Computed values

* interstitial C at the Σ5 (310)[001] symmetric tilt grain boundary in fluorite CoSi2, solute concentration per unit boundary area: 1.12 nm⁻²: PBEsol (remark: not checked against measurements; a lower structure may exist) segregation energy at the most favourable site relative to the corresponding bulk CoSi$_2$ site, negative if bound -1.52 eV